Computed values

With RPBE ΔSCF on r2SCAN+rVV10 geometries, we obtain for a Cl atom (bonded to 3 Co of the surface) of the adsorbed product of the step MoO2Cl2 → MoO2Cl* + Cl* on clean Co(0001) surface (1.19 nm⁻² coverage) (remark: not checked against measurements; the product may have lower forms) a core-level Cl 2p3/2 binding-energy shift (relative to Cl bonded to Mo in gaseous MoO2Cl2, after adding the adsorbate-free surface's work function) of -2.96 eV.
With harmonic transition-state theory on r2SCAN+rVV10//rev-vdW-DF2, we obtain for CoCl2* → CoCl* + Cl* on the Si-terminated CoSi2(111) surface with 3.6 N(CH3)2/nm² preadsorbed (in-plane cell area 1.12 nm²) (remark: the same calculation in rev-vdW-DF2 missed its lab check on clean surfaces' barriers; the layer rearranges into a higher form than its reference, and a lower one may exist) a log10 of the forward rate constant in s⁻¹ (200 °C) of 7.1, a log10 of the forward rate constant in s⁻¹ (300 °C) of 8.1, a log10 of the forward rate constant in s⁻¹ (400 °C) of 8.8, a log10 of the backward rate constant in s⁻¹ (300 °C, per site at unit coverages) of 1.9 and a log10 of the reaction probability per collision from the gas (300 °C, if the layer doesn't block it) of 0.0.